[r²SCAN] Y2Ge3O9 (space group P63/mcm), (11-21) surface: E_surf = 0.8 J/m2
[r²SCAN] Ta3O8 (space group Pmc2_1, orthorhombic), (201) surface: E_surf = 0.6 J/m2